Simulation summary

- third transition state (TS3) in the mechanism by which HF breaks the Sn–O bond of Sn(OH)₃-OSn(OH)₃ (a cluster representing SnO₂) in water, no further explicit waters, etchant at 1 mol/L, a path on which the metal first binds the new group; at this point: Sn-O breaks: B3LYP-D4/C-PCM r(Sn–O_leaving) 3.290 Å, unsigned wavenumber of the imaginary mode 74 cm^-1
- Zr segregated at the Σ9 (221)[11̄0] symmetric tilt grain boundary in bcc Mo, on a Mo site at a distance of 3.2 Å from the grain boundary plane, 1 solute atom per 0.89 nm² of boundary: DFT (r2SCAN) (remark: this method missed its lab check) energy change on moving the solute from a substitutional site in bulk Mo to the segregation site -0.09 eV
- monoclinic zirconia (space group No. 14), N interstitial (Nᵢ), charge 0, spin 1/2, about C1 symmetry, nucleus: O with 4 Zr at 2.17 to 2.29 Å, 2.77 Å from the atom with the most spin: hybrid DFT (HSE06) (remark: this charge is never the stable one) ¹⁷O A-tensor eigenvalue of smallest magnitude -9.28 MHz, principal component of A(¹⁷O) with the second-largest magnitude -9.34 MHz, ¹⁷O HFC principal value Aii (greatest in magnitude) -23.5 MHz, core correction A1c to the ¹⁷O Fermi-contact hyperfine coupling 3.64 MHz
- gas-phase ion-pair formation e⁻ + c-C4F8 → c-C4F7⁺ + F⁻ + e⁻, parent molecule: octafluorocyclobutane: B2GP-PLYP-D3(BJ)//ωB97X-D3(BJ) (remark: not checked against measurements) 0 K thermochemical limit for the reaction 11.58 eV
- silicon carbide (space group No. 186), 4H structure, (112̄0) plane under equal biaxial tensile strain, unconstrained out of plane: DFT (r2SCAN) volume strain εV at 0.8% in-plane biaxial strain 1.4 %, volume strain εV at 2% in-plane biaxial strain 3.5 %, volume strain εV at 4% in-plane biaxial strain 7.2 %, volume strain εV at 6% in-plane biaxial strain 11.0 %, volume strain εV at 8% in-plane biaxial strain 15.1 %, volume strain εV at 10% in-plane biaxial strain 19.3 %
- the reaction Mo(N(CH3)2)2N* + H* → Mo(N(CH3)2)N* + HN(CH3)2* on Mo/N-terminated β-Mo2N(001): RPBE//rev-vdW-DF2 (remark: the saddle is only one stage's, and another may be higher; DFT didn't follow the whole path) activation barrier from reactants adsorbed at infinite separation 1.50 eV
- gaseous Co(Me-amd)2, Me-amd: N,N'-dimethylacetamidinate: ωB97M(2)//PBE0-D3(BJ) (remark: a ground state's spin is unsure) energy of the doublet relative to the quartet -19.6 kJ/mol
- free-standing (01-11) film of 6 cation layers cut from hexagonal (P-3m1) La2O3, hkl for a 3.9 × 3.9 × 6.1 Å cell, 2×1 in-plane cell, +3 HCl per face per 55 Å²: one-shot HSE06 on r²SCAN+rVV10 orbitals and geometries (remark: not checked against measurements; sensitive to the arrangement of H; the k-mesh can miss a band edge) depth of the valence band maximum below the higher of the two surface vacuum levels 8.16 eV, IE (lower-E_vac face) 8.12 eV, electron affinity of the surface with the higher vacuum level 2.71 eV, electron affinity Eea of the termination with the lower vacuum energy 2.67 eV, calculated Eg (counting any surface states) 5.5 eV